WMoO6 in P4mm; DFT (r2SCAN); lattice parameter a: 5.296 Å
sillimanite (Al2O5Si), In incorporated on the Al sublattice (In_{Al}) (4-fold site), 1/8 substitution; DFT-PBEsol (remark: doubtful); substitution energy: 4.81 eV
wulfenite (lead(II) molybdate), (001) facet, film thickness 12.0 Å; DFT (r2SCAN); electron affinity: 4.35 eV
InAlTe3 in R-3, Pb substituting for Al, 1 in 6; DFT-PBEsol; substitution energy: 1.25 eV
GeO8Si3 in Immm, Sb incorporated on the Ge sublattice (Sb_{Ge}), 1/4 substitution; DFT-PBE; total spin magnetic moment of the cell: 0.926 μB; largest single-site spin moment (m_max): 0.158 μB
Pt2Th in Fd-3m, Lu incorporated on the Th sublattice (Lu_{Th}), 1/8 substitution; DFT (r2SCAN); lattice parameter a: 7.773 Å; mean distance between the dopant and its 16 nearest neighbours: 3.237 Å; relative change in volume per atom: -1.055 %
Ga4Se3S, Pb substituting for Ga (site 4 of 4) in a sheet, 1 in 16; SCAN (remark: doubtful: it includes the strain energy of another functional's geometry); substitution energy: 1.89 eV
(11-20)-oriented Cl2KRb surface in R-3m, film thickness 11.3 Å; DFT-PBEsol; computed lowest direct band-gap energy E_dir: 4.334 eV
Sb2OS2 (antimony oxysulfide), freestanding sheet; DFT (r2SCAN); VBM depth below vacuum: 5.60 eV
(001)-oriented rocksalt lead(II) selenide surface in Fm-3m, film thickness 15.2 Å; DFT-PBEsol; electron affinity: 3.87 eV; vs observed: PbSe (Fm-3m): electron affinity = 4.2 eV
BiSb2ScSe2Te4, freestanding sheet; hybrid DFT (HSE06); VBM depth below vacuum: 5.59 eV
xenotime-type lutetium orthophosphate, neutral Lu-site vacancy (V_{Lu}), 36-atom cell, μ_i = μ_i(pure element); MACE-MPA-0 (machine-learned potential); ΔE_f: 15.50 eV
HgSe2Zn in P63mc; DFT-PBEsol; E_form: -0.42 eV per atom
(110)-oriented B3 aluminium phosphide surface, film thickness 11.7 Å; DFT-PBE; VBM depth below vacuum: 5.72 eV
GaInS2 in R3m, Si incorporated on the Ga sublattice (Si_{Ga}), 1/7 substitution; PBE+D3 (remark: doubtful: it includes the strain energy of another functional's geometry); substitution energy: 1.74 eV
C4Hf3Ti in C2/m; DFT-PBEsol; density of states within about 0.4 eV of the Fermi energy: 0.154 states/eV per atom
CoAg in P-6m2, (11-20) surface, 5.4 Å film; DFT-PBE; average nearest-neighbour interatomic distance: 2.458 Å; separation of the film's two opposite outermost atomic planes: 4.382 Å; shortest interatomic contact: 2.241 Å
(100)-oriented CaNa5P3Sr surface in I-4m2, film thickness 9.9 Å; rSCAN (remark: doubtful: it includes the strain energy of another functional's geometry); surface formation energy: 0.44 J m-2
Hf2O8SnZr in I-42m; DFT-PBEsol; computed bandgap energy: 3.52 eV
Ir2Ni in P-3m1, (0001) surface, 6.4 Å film; DFT-PBE; surface formation energy: 2.01 J m-2
HfN6Zr5 in P-1, Ti incorporated on the Zr sublattice (Ti_{Zr}) (site 2 of 3), 1/10 substitution; DFT-PBEsol; substitution energy: 0.43 eV
CuPt-ordered Ga2PAs in R3m, (11-20) surface, 7.8 Å film; revPBE; electron affinity: 3.82 eV
CoCuNi in C2/m; PET-OMat-S (machine-learned potential); compression modulus: 175 GPa
CGaMo2 MAX phase in P63/mmc, neutral Mo-site vacancy (V_{Mo}), 32-atom supercell; DFT-PBEsol; average outward movement of the atoms coordinating the defect site: -0.100 Å; maximum host-atom displacement: 0.102 Å